Simulation summary

r2SCAN gives P at the Σ9 (114)[1-10] symmetric tilt grain boundary in bcc W (substituting on the most open W site, one solute atom per 0.85 nm²) (remark: this method missed its lab check; the solute relaxes over 1 Å off that site) an energy change on moving the solute from a substitutional site in bulk W to the segregation site of -1.32 eV.